Computed values

WMo2S6 (Cm), +1.5% biaxial strain in the (001) plane | PET-MAD-S 1.6+D3(BJ) (machine-learned potential) | energy relative to the unstrained cell 7.486 meV/atom | mean in-plane stress, positive in tension 4.361 GPa
ZrWO5 (I4mm), under an applied pressure of 4.5 GPa | GGA-PBEsol | volume 18.8 Å³/atom